First-principles data

- amorphous Al2O3 on amorphous InGaZnO4, Al atom (bonded to 3 O at 1.78 to 1.79 Å and 2 F at 1.88 to 1.92 Å; bonded to the added F; 3.6 Å into the amorphous Al2O3 from the interface) at an O vacancy with added 2 F (charge 0; 2.3 Å into the amorphous Al2O3 from the interface) in a stack: HSE06 (remark: one small model of the interface) intrinsic-atomic-orbital (IAO) charge of Al (ground state) 1.38 e